First-principles data

r2SCAN, of the electrons alone, at long wavelengths gives BaSiF₆ in R3̄m, #166 an optical anisotropy Δn of 0.024 and a refraction index of 1.477.
PBEsol, with polar phonons by Feynman's polaron gives BiAsO₄ in I4₁/a, #88 a Fröhlich polaron mass for electrons of 0.851 m_0 and a hole large-polaron effective mass of 1.869 m_0.
DFT-PBE predicts that Pt2InAl in I4/mcm has a calculated band-gap energy of 0.00 eV.
r2SCAN+D4 predicts that Li₄(OH)₂Se in C2/m, #12 has a total magnetic moment per atom of 0.00 μB/atom.